Calculated properties

At the RPBE ΔSCF on r2SCAN+rVV10 geometries level, a C atom (bonded to 3 H and N; C-N 1.47 Å; one of 6 alike) of intact adsorbed Ti(NMe2)4 on clean (110)-oriented RuAl surface (surface coverage 1.00 nm⁻²) (remark: not checked against measurements) shows a core-level C 1s binding-energy shift (relative to C bonded to 3 H and N in gaseous Ti(NMe2)4, a mean over 8 such atoms, after adding the adsorbate-free surface's work function) of -0.78 eV.
According to rev-vdW-DF2, OOH on O-precovered Rh(111) (11.9 O/nm²) (surface cell area 1.01 nm²) (remark: the layer rearranges into a higher form than its reference, and a lower one may exist; an adsorbed state may be short-lived) has a nearest surface Rh distance from adsorbate O of 2.08 Å, a d_O–O of the adsorbed species of 1.46 Å and an O–H bond length in the adsorbate of 0.98 Å.
At the HSE06 level, the P-F pair (P_{N}–F_{i}) in GaN (spin magnetic moments of 0 and 1 μB in charge states +3 and +2, respectively, metastable in charge state +3) (remark: it has rearranged away from the named sites; one charge is never the lowest (negative U); such barriers missed their lab check, and real ones can be far lower) shows a classical barrier to electron trapping by the defect in charge state +3, from configuration-coordinate curves of 1.89 eV, an electron capture barrier from Marcus theory (initial charge state +3) of 2.27 eV, a classical hole-capture energy barrier from the crossing of the configuration-coordinate curves, initial charge +2 of 0.07 eV and a non-radiative hole-capture barrier by Marcus theory, starting from charge state +2 of 0.07 eV.
According to B3LYP-D4/C-PCM, the first transition state (TS1) along the pathway by which H3PO4 breaks the Ti–O bond of Ti(OH)3-OTi(OH)3 (a cluster representing TiO2) in water (2 further explicit waters, etchant at 1 mol/L, a path on which the metal first binds the new group; at this point: Ti-O forms) has a distance between the central Ti and the leaving O of 1.799 Å, an imaginary frequency magnitude of 77 cm⁻¹, an internuclear distance of the nascent Ti–O bond of 2.909 Å and an attack angle relative to the bond to the leaving group of 78 °.
According to rev-vdW-DF2, Cu(110) with adsorbed CH4 and no other surface species or termination layer (molecular adsorption, coverage 0.93 nm⁻²) (remark: the same calculation in r2SCAN+rVV10 missed its lab check) has an adsorption energy, defined as E(adsorbate/surface) − E(surface) − E(free adsorbate) of -0.11 eV.
At the PBEsol level, the band of the up-and-down vibration of H bonded to three Mo (mixed with the in-plane vibration of H bonded to three Mo; one mode per cell) at the reacting site after the step N2H4 → NHNH2* + H* (N2H4 dissociates at a bond to H) on O-covered Mo(110) (2×1, 0.5 ML, threefold hollows) (cell area 1.1 nm²) (remark: such values missed their lab check in r2SCAN+rVV10; the product may have lower forms) shows a harmonic frequency of 1447 cm⁻¹.
At the HSE06 level, the H-decorated O vacancy close to the interface of GeO2 on Ge(001) (0.4 Å into the a-GeO2 from interface 1) (remark: one site in one model; not checked against measurements) shows an E_bind(H) referenced to H interstitial 5.0 Å deep in a-GeO2, E_F = E_V of Ge, positive for binding of 0.38 eV.
At the ωB97M-V/SMD//B3LYP-D4 with 12 explicit outer waters and a learned potential's vibrations level, the aqueous conversion of [Ce(C4H5O6)(H2O)6]³⁺ (square antiprismatic, singlet, ligand bound by 1 alcohol O and 1 carboxyl O, protonated at alcohol O and carboxyl O ×2) to [Ce(C4H5O6)(H2O)7]³⁺ (tricapped trigonal prismatic, singlet, ligand bound by 1 alcohol O and 1 carboxyl O, protonated at alcohol O and carboxyl O ×2) (balanced by liquid water; ligand, in any protonation state: L-tartrate) (remark: not checked against measurements; unsure by about 10 kJ/mol) shows a ΔG° at 25 °C of 10.0 kJ mol⁻¹.